formula, symmetry, system, theory, work function [eV]
(131)-oriented Pd13Ge2 surface, "P-1, no. 2", -, r²SCAN, 4.97
(112)-oriented LaB2C2 surface, "P4/mbm, no. 127", -, r²SCAN, 2.14
(20-21)-oriented NiAs-type ScTe surface, "P63/mmc, no. 194", -, GGA-PBEsol, 3.22
(100)-oriented LaRhGa4 surface, "Cmcm, no. 63", -, r²SCAN, 4.01
V2CAs, P63/mmc, (0001) surface, r²SCAN, 5.46
(011)-oriented MnP-type PdGe surface, -, -, r²SCAN, 4.67
(301)-oriented tetragonal Mo5Si3 surface, "I4/mcm, no. 140", -, r²SCAN, 4.42
Nb2V2C3, C2/m, (31-1) surface, r²SCAN, 3.96
(100)-oriented Y2Al2Ge3 surface, "C2/m, no. 12", -, r²SCAN, 4.03
Hf3Zr, P63/mmc, (10-10) surface, r²SCAN, 3.82
(010)-oriented Ta6Nb5 surface, "C2/m, no. 12", -, r2SCAN+rVV10, 4.82
MoRh2, Pnma, (010) surface, r²SCAN, 4.86